Simulation summary

| Compound | Space group | Case | Method | Remark | Result |
|---|---|---|---|---|---|
| Ag(001)/P4mm-BaTiO₃(001)/Ag(001) junction in short circuit | - | 16 cation planes thick, ending in TiO2 below and BaO above, fcc Ag strained to fit the film, abrupt single-domain model, polarized toward the top interface, reached by spontaneous reversal from the opposite polarity, planes counted from the interface that the polarization points away from | r2SCAN+rVV10 | not checked against measurements | out-of-plane polar displacement of cations relative to anions in cation layer 1 0.17 Å; out-of-plane polar displacement of cations relative to anions in cation layer 2 0.09 Å; out-of-plane polar displacement of cations relative to anions in cation layer 3 0.16 Å; out-of-plane polar displacement of cations relative to anions in cation layer 4 0.13 Å; out-of-plane polar displacement of cations relative to anions in cation layer 5 0.14 Å; out-of-plane polar displacement of cations relative to anions in cation layer 6 0.13 Å |
| W (110), bare | - | reaction Ru(tmm)(CO)3 → C7H5O3Ru* + H* (by C-H scission; Ru(tmm)(CO)3 = tricarbonyl(trimethylenemethane)ruthenium) at a full inhibitor layer of ethanol (bound by EtOH → C2H5O* + ½ H2; 6.7 per nm²), 1.48 nm² slab cell, gas phase at 10 Pa | transition-state theory on rev-vdW-DF2//r2SCAN+rVV10 | not checked against measurements; from a constrained structure, not a true saddle; the inhibitors move aside, over an unknown barrier; the top may be a constrained point on the way into the layer; with estimated vibrations | log10 of the site-normalized net reaction rate in s⁻¹ at 150 °C, with competing channels neglected -44.6; log10 of the site-normalized net reaction rate in s⁻¹ at 250 °C, with competing channels neglected -36.8; log10 of the site-normalized net reaction rate in s⁻¹ at 350 °C, with competing channels neglected -31.5 |
| interstitial molecular H₂ in amorphous indium gallium oxide (In:Ga = 2:1) | - | Fermi level at the bottom of the conduction band, with H₂ gas as the reference state | HSE | a learned potential made the glass; not checked against measurements | intact-H₂ formation energy standard deviation (over sites next to voids, defect charge 0) 0.12 eV |
| gas-phase reaction In(CF3)3 → In(CF3)2 + CF3 | - | - | a collision-limit estimate on ωB97M(2)//PBE0-D3(BJ) | not checked against measurements | upper limit of log10 k∞ (k∞ in s⁻¹) at 200 °C -8.1; upper limit of log10 k∞ (k∞ in s⁻¹) at 300 °C -3.4; upper limit of log10 k∞ (k∞ in s⁻¹) at 400 °C -0.1 |
| antipolar orthorhombic (Pbca) Hf₀.₅Zr₀.₅O₂ doped with 12.5 cat.% Sn | - | zero pressure, one Hf₁₄Zr₁₄Sn₄O₆₄ SQS | r2SCAN+rVV10 | not checked against measurements | energy relative to the polar orthorhombic Pca2_1 phase -13.2 meV per formula unit |
| C at the Σ7 (321)[-111] symmetric tilt grain boundary in fcc Ir | - | one solute atom per 0.83 nm² | GGA-PBEsol | the same calculation in r2SCAN missed its lab check | ΔE_seg for the lowest-energy segregation site, bulk Ir interstitial reference (negative = attractive) -1.38 eV |
| reduction half-reaction [Ru(OH)₂(H₂O)₄]⁺ + H⁺ + e⁻ ⇌ [Ru(OH)(H₂O)₅]⁺ in aqueous solution | - | - | r2SCAN-D4/SMD//B3LYP-D4 with no outer waters | the same calculation in ωB97M-V/SMD missed its lab check; the method's mean absolute error on like measurements is 0.26 V | standard half-cell reduction potential versus SHE -0.52 V |
| TiN (100), bare | - | full inhibitor layer of diethyl disulfide (bound by Et2S2 → 2 C2H5S*), A = 1.78 nm², θ = 2.8 molecules nm⁻² | optB88-vdW//r2SCAN+rVV10 | r2SCAN+rVV10 missed its lab check on layers' densities and losses; its electronic state is in doubt | mean reaction energy per molecule -2.70 eV; reaction energy for returning the most weakly bound molecule to the layer -2.45 eV |
| aluminum–tantalum neutral-atom pair in isolation | - | lowest-energy state found, classical scattering from the repulsive branch, as a function of c.m. collision energy | scalar-relativistic PBE0 | not checked against measurements | momentum-transfer cross section at 100 eV 3.90 Å²; momentum-transfer cross section at 300 eV 2.34 Å²; momentum-transfer cross section at 1000 eV 1.19 Å²; momentum-transfer cross section at 3000 eV 0.602 Å² |
| rutile TiO2 with 2 Ga for Ti and 1 Mo for Ti in 8 formula units | - | lowest arrangement found, stress-free, space group Imm2, the ideal rutile cell's axes a ≤ b | GGA-PBEsol | not checked against measurements | length of lattice vector a 4.609 Å; cell length b 4.609 Å; lattice parameter c 2.957 Å; Vf.u. 31.39 Å3; maximum deviation of the cell angles from 90° 1.7 degrees |
| bare Pt(111) | - | reaction MoCl5 → MoCl4* + Cl* at a full inhibitor layer of ethanol (bound by EtOH → C2H5O* + ½ H2; 4.2 per nm²), 1.67 nm² cell, gas at 10 Pa | transition-state theory on optB88-vdW//r2SCAN+rVV10 | not checked against measurements; from a constrained structure, not a true saddle; the reference layer relaxed to a lower form; with estimated vibrations | log k (base 10, k in s⁻¹) for the surface reaction from the adsorbed state at 400 °C 10.9 |
| beta-Ga2O3 | C2/m | Mg on Ga's site next to a vacancy of O, in its lowest form at each charge | DD-r2SCAN | not checked against measurements | trace of the relaxation volume tensor for q = -1, EF at the VBM -0.4 Å3; ΔV_rel (q = -1, EF = EC) -7.6 Å3; slope of defect formation energy vs. (001) biaxial tensile strain, charge state -1, Fermi level at VBM 49 meV/%; dE^f/dε under [100] uniaxial tension, charge state -1, EF = EV -44 meV/% |